Crystal  Space group  Case  Method  Average phonon linewidth-to-frequency ratio at 300 K from the r2SCAN+U Boltzmann transport equation with the mass of one element modified [%]  Relative coherence contribution to the lattice thermal conductivity at 300 K (BTE, r2SCAN+U, mass of one element modified) [%]  τ_4ph⁻¹/τ_tot⁻¹ of heat-carrying modes (300 K, BTE, r²SCAN+U, modified mass for one element) [%]  Phonon mean free path at 50% cumulative lattice thermal conductivity at 300 K (BTE, r2SCAN+U, one element's mass changed) [nm]
Al₂MnO₄ spinel  -  temperature: 300, mass of: Mn, mass: 24.3  Boltzmann equation in r²SCAN+U, with Mn's mass set to 24.3  1.10  4.00  3.0  51.6
LaCr₃B₄O₁₂  #155  temperature: 300, mass of: B, mass: 1.0  Boltzmann equation in r²SCAN+U, with B's mass set to 1  1.07  4.71  17.1  23.4
Mo₂MgO₄  #227  temperature: 300, grain: 50, mass of: Mo, mass: 27.0  Boltzmann equation in r²SCAN+U, with Mo's mass set to 27  0.50  2.00  12.0  85.2
orthorhombic VCrO₄  #63  temperature: 300, grain: 50, mass of: V, mass: 31.0  Boltzmann equation in r²SCAN+U, with V's mass set to 31  0.59  0.80  3.4  72.7
Ni₂GeO₄  #227  temperature: 300, grain: 50, mass of: O, mass: 64.0  Boltzmann equation in r²SCAN+U, with O's mass set to 64  0.66  2.32  4.8  50.3
Cu₅Na₂Si₄O₁₄  #2  temperature: 300, mass of: Na, mass: 133.0  Boltzmann equation in r²SCAN+U, with Na's mass set to 133  2.14  13.70  10.1  39.9
double perovskite WNiBa₂O₆  -  temperature: 300, grain: 20, mass of: Ba, mass: 40.0  Boltzmann equation in r²SCAN+U, with Ba's mass set to 40  1.20  5.01  8.0  23.0
V₃BaO₈  #11  temperature: 300, grain: 50, mass of: Ba, mass: 20.0  Boltzmann equation in r²SCAN+U, with Ba's mass set to 20  7.22  46.74  30.9  1.4
Ni₄MgO₈  #166  temperature: 300, mass of: Mg, mass: 184.0  Boltzmann equation in r²SCAN+U, with Mg's mass set to 184  0.75  1.88  4.5  40.3
BaCuSe₂O₆  #15  temperature: 300, mass of: Ba, mass: 87.6  Boltzmann equation in r²SCAN+U, with Ba's mass set to 87.6  3.72  19.44  23.5  6.8
tetragonal Cr₂CuO₄  #141  temperature: 300, grain: 50, mass of: Cr, mass: 27.0  Boltzmann equation in r²SCAN+U, with Cr's mass set to 27  2.77  9.90  13.7  13.9
Gd2Mo3O12  C2/c  temperature: 300, mass of: Gd, mass: 40.0  Boltzmann equation in r²SCAN+U, with Gd's mass set to 40  4.86  43.91  14.9  4.2
VMg₄O₅  #12  temperature: 300, mass of: V, mass: 24.3  Boltzmann equation in r²SCAN+U, with V's mass set to 24.3  0.61  2.12  8.6  39.0
tetragonal VPbO₃  -  temperature: 300, mass of: Pb, mass: 51.0  Boltzmann equation in r²SCAN+U, with Pb's mass set to 51  1.60  2.00  6.0  34.1
W₂CuGdO₈  #2  temperature: 300, mass of: Cu, mass: 7.0  Boltzmann equation in r²SCAN+U, with Cu's mass set to 7  5.19  26.25  13.3  13.9
MnTeO3  Pnma  temperature: 300, mass of: Te, mass: 79.0  Boltzmann equation in r²SCAN+U, with Te's mass set to 79  4.17  19.35  9.4  10.3
Cr₂PbSeO₈  #65  temperature: 300, mass of: Se, mass: 127.6  Boltzmann equation in r²SCAN+U, with Se's mass set to 127.6  1.20  2.00  8.0  42.7
1T-NiLi₂O₂  -  temperature: 300, grain: 50, mass of: Li, mass: 59.0  Boltzmann equation in r²SCAN+U, with Li's mass set to 59  2.30  3.00  6.0  29.3
Gd2TiO5  Pnma  temperature: 300, mass of: Gd, mass: 61.5  Boltzmann equation in r²SCAN+U, with Gd's mass set to 61.5  1.79  7.72  3.3  49.9
FeCuAg₂O₄  #10  temperature: 300, mass of: Fe, mass: 127.0  Boltzmann equation in r²SCAN+U, with Fe's mass set to 127  1.23  1.09  17.9  73.2
BaMn2(PO4)2  R-3  temperature: 300, mass of: Ba, mass: 40.0  Boltzmann equation in r²SCAN+U, with Ba's mass set to 40  2.43  11.73  12.0  10.7
CrScSr₃O₆  #167  temperature: 300, mass of: Cr, mass: 192.0  Boltzmann equation in r²SCAN+U, with Cr's mass set to 192  1.62  6.44  4.2  32.0
VO  #59  temperature: 300, mass of: V, mass: 24.3  Boltzmann equation in r²SCAN+U, with V's mass set to 24.3  0.33  0.15  10.6  52.0
VCaO₂  #166  temperature: 300, mass of: Ca, mass: 50.9  Boltzmann equation in r²SCAN+U, with Ca's mass set to 50.9  0.80  0.41  4.8  51.7